r2SCAN meta-GGA run on Al3Ba3N5 [#2] finished: elastic stiffness C11 = 180 GPa, elastic stiffness C12 = 60.4 GPa, elastic stiffness C13 = 54.9 GPa, elastic stiffness C22 = 174 GPa, elastic stiffness C23 = 81.5 GPa, elastic stiffness C33 = 170 GPa